LuCr4Al8 (I4/mmm) | DFT (r2SCAN) | principal component of the electric field gradient at the lutetium site: 10.9 ×10²¹ V/m² | ηQ(Lu): 0.00 | Lu quadrupolar coupling constant CQ (absolute value): 918 MHz | max. NQR freq. (Lu): 197 MHz | principal component of the electric field gradient at the chromium site: -3.34 ×10²¹ V/m² | ηQ(Cr): 0.07
BaCa2YPt (P4/mmm) | DFT (r2SCAN) | reflectance dip wavelength: 480 nm | reflectance at the local minimum of the reflection spectrum: 44 %